1. FeTi3Sn2(PO4)6 (P1): r2SCAN+U shifted to the HSE06 gap theoretical energy difference ΔE (absorption onset minus band gap) 0.01 eV, direct absorption edge (α = 10 μm⁻¹) 3.81 eV, direct absorption coefficient at 589 nm 0.00 per μm, ideal solar cell efficiency η (thickness L = 0.5 μm, direct absorption) 7.8 %